Crystal, Space group, Method, N(E) within ~0.4 eV of EF [states/eV per atom]
Ge2Si9C, P3m1, GGA-PBEsol, 0.085